Compound; Space group; Case; Functional; Result; measured
NbMnAl; P63/mmc; no spin; HSE06; computed band gap 0.00 eV; -
CaNi₃SiGe₃O₁₂; R3̄, no. 148; -; r2SCAN; volume 9.2 Å³ per atom; -
LiSmS₂; Fd3̄m, no. 227; -; PBEsol; volume 20.7 Å³ per atom; -
K₂SrTa₂O₇; I4/mmm, no. 139; -; PBEsol; "lattice constant a 3.976 Å; lattice constant c 21.72 Å; density 6.188 g/cm³; mean distance to the nearest neighbour 2.142 Å"; a = 3.977, c = 21.706 Å (Ruddlesden-Popper type)
SrAg₂GeO₄; I222, no. 23; -; TPSS; "reflectance at 589 nm 16.54 %; refractive index at 589 nm 2.342; extinction coefficient at 589 nm 0.237; refractive index at 193 nm 1.848; extinction coefficient at 193 nm 0.772"; -
Bi2O3; P63mc; -; PBEsol; "lattice constant a 7.628 Å; lattice constant c 5.917 Å; density 10.38 g/cm³; mean distance to the nearest neighbour 2.178 Å"; Bi2O3 (bismite, P21/c): density 9 g/cm³
Zn₃Hg₂S₄Se; I4̄m2, no. 119; -; HSE06; formation energy -0.64 eV per atom; -
Li2MgCdSb2; P-4m2; on the lattice of Li2MgCdBi2; PBEsol; elastic Debye temperature 259.2 K; -